First-principles data

According to RPBE//rev-vdW-DF2, 5 MoI₄(g) + 16 SiH₂I₂(g) → Mo₅Si₃(s) + 13 SiI₄(g) + 16 H₂(g) (remark: this method missed its lab check, putting depositions too far uphill) has a ΔE_elec of reaction of -7.99 eV, a thermodynamic driving force as ΔG of reaction at 200 °C, each gas at 1 bar of -10.11 eV, a thermodynamic driving force as ΔG of reaction at 300 °C, each gas at 1 bar of -10.46 eV and a thermodynamic driving force as ΔG of reaction at 400 °C, each gas at 1 bar of -10.83 eV.
According to r²SCAN+rVV10//rev-vdW-DF2, the reaction Cu(hfac)(vtms)(g) + 2 Al(CH3CH(CH2)CH3)3(g) → CuAl2(s) + vtms(g) + 3/5 CF2CCHCCF(g) + 11/10 CH3CH(CH3)CH3(g) + 49/10 CH3C(CH2)CH3(g) + 2 CO(g) + 21/5 HF(g) (hfac: hexafluoroacetylacetonate, vtms: vinyltrimethylsilane, SiC5H12) (remark: this method missed its lab check, putting depositions too far uphill) has a ΔE_elec of reaction of 6.39 eV, a thermodynamic driving force as ΔG of reaction at 200 °C, each gas at 1 bar of -2.55 eV, a thermodynamic driving force as ΔG of reaction at 300 °C, each gas at 1 bar of -4.27 eV and a thermodynamic driving force as ΔG of reaction at 400 °C, each gas at 1 bar of -5.98 eV.
According to rev-vdW-DF2, the reaction 7 Al(C2H5)3(g) + ZrCl4(g) → ZrAl3(s) + 4 Al(C2H5)2Cl(g) + 13 C2H4(g) + 13/2 H2(g) (remark: this method missed its lab check, putting depositions too far uphill) has a ΔE_elec of reaction of 10.20 eV, a thermodynamic driving force as ΔG of reaction at 200 °C, each gas at 1 bar of -0.98 eV, a thermodynamic driving force as ΔG of reaction at 300 °C, each gas at 1 bar of -2.94 eV and a thermodynamic driving force as ΔG of reaction at 400 °C, each gas at 1 bar of -4.88 eV.
According to optB88-vdW//rev-vdW-DF2, the reaction Ni(acac)2(g) + 6 NH3(g) → Ni(s) + 6 HCN(g) + 4 CO(g) + 13 H2(g) (acac: acetylacetonate) (remark: this method missed its lab check, putting depositions too far uphill) has a ΔE_elec of reaction of 18.32 eV, a thermodynamic driving force as ΔG of reaction at 200 °C, each gas at 1 bar of 4.59 eV, a thermodynamic driving force as ΔG of reaction at 300 °C, each gas at 1 bar of 2.40 eV and a thermodynamic driving force as ΔG of reaction at 400 °C, each gas at 1 bar of 0.18 eV.